- Cs$_{6}$OSe$_{2}$ [P-3m1], at 1.5 GPa: GGA-PBEsol conduction-band effective mass 0.34 mₑ
- MgSc$_{2}$GeO$_{6}$ [P-6m2]: GGA-PBEsol calculated lowest direct band-gap energy E$_{dir}$ 1.570 eV
- Ca$_{2}$SiTe$_{4}$ [P2/m]: GGA-PBEsol crystal density 4.994 g cm⁻³, mean nearest-neighbor separation 2.900 Å
- Ga5P2As2Sb [R3m]: PET-OMAD-S (machine-learned potential) formation energy per atom -0.27 eV atom⁻¹
- magnesium cyanamide [R-3m], -0.5% biaxial strain in the (11-20) plane: SCAN+rVV10 (remark: doubtful) conduction-band effective mass 0.93 mₑ
- Al$_{7}$N$_{2}$P$_{5}$ [I-4m2]: AM05 calculated VBM–CBM gap 0.91 eV
- BiNi2GaO6 [R3], -3.6% biaxial strain in the (11-20) plane: LDA calculated VBM–CBM gap 0.00 eV
- CsH$_{3}$Cu$_{2}$S$_{2}$O$_{10}$ [C2/m]: SevenNet-0 (machine-learned potential) VRH shear modulus G 12.39 GPa, Hill-averaged Young's modulus 30.84 GPa, isotropic Poisson ratio (VRH) 0.245, polycrystalline longitudinal elastic wave velocity v$_{l}$ 3.333 km/s, shear sound speed (polycrystalline) 1.937 km/s, elastic-constant Debye temperature T$_{D}$ 268.0 K
- NiIn4 [I4/mmm]: r²SCAN D(E) averaged from about 0.2 eV below to about 0.2 eV above E$_{F}$ 0.430 states/eV per atom
- CuPt-ordered GaP$_{0.5}$As$_{0.5}$, at 1 GPa: GGA-PBEsol atomic volume 21.1 Å3/atom
- C6H11NSe5 [P1], at 8 GPa: TPSSh calculated lowest direct band-gap energy E$_{dir}$ 1.903 eV
- BaAu$_{4}$Sb$_{2}$ [R-3m]: r²SCAN formation energy per atom -0.40 eV atom⁻¹